Within transition-state theory with Eckart tunneling on PW6B95-D3(BJ)//ωB97X-D3(BJ), the gas-phase abstraction Rh(EtCp)(CO)2 + Cl → Rh(cyclo[C(CH2CH2)CHCHCHCH])(CO)2 + HCl (remark: not checked against measurements; the pair may be trapped as a complex) is found to have a log10 of the high-pressure-limit rate constant (cm³ molecule⁻¹ s⁻¹) at 100 °C of -9.7, a log10 of the high-pressure-limit rate constant (cm³ molecule⁻¹ s⁻¹) at 200 °C of -10.1, a log10 of the high-pressure-limit rate constant (cm³ molecule⁻¹ s⁻¹) at 300 °C of -10.4 and a log10 of the high-pressure-limit rate constant (cm³ molecule⁻¹ s⁻¹) at 400 °C of -10.6.
oxygen vacancy in 3:1:2 amorphous In-W-Zn oxide (In:W:Zn cation ratio) was studied in HISS (remark: a learned potential made the glass; not checked against measurements; in r2SCAN it would probably ionise first at most sites; a larger cell would probably lower r2SCAN's barrier at some sites), where its standard deviation over sites of the lowest single-hop vacancy migration barrier, charge 0 equals 0.81 eV.
Within harmonic transition-state theory on rev-vdW-DF2, the reaction cyclo[CH2CH2CH2CH2CH2CH2CH2CH]* → cyclo[CH2CH2CH2CH2CH2CH2CHCH]* + H* on Rh(100) (remark: this method missed its lab check on barriers) is found to have a log10 k_fwd (s⁻¹) at 200 °C of 11.2, a log10 k_fwd (s⁻¹) at 300 °C of 11.5, a log10 k_fwd (s⁻¹) at 400 °C of 11.7 and a common logarithm of the rate constant of the back reaction in s⁻¹ per site, at 300 °C and unit coverages of 5.2.
Within harmonic transition-state theory on optB88-vdW//rev-vdW-DF2, the reaction Al(CH3CH(CH2)CH3)(hfac)* → Al(hfac)* + CH3CH(CH2)CH3* on Al/Cu-terminated θ-CuAl2(101) (hfac: hexafluoroacetylacetonate) (remark: the same calculation in rev-vdW-DF2 missed its lab check on barriers) is found to have a log10 k_fwd (s⁻¹) at 200 °C of 3.1, a log10 k_fwd (s⁻¹) at 300 °C of 4.8, a log10 k_fwd (s⁻¹) at 400 °C of 6.0 and a common logarithm of the rate constant of the back reaction in s⁻¹ per site, at 300 °C and unit coverages of 9.8.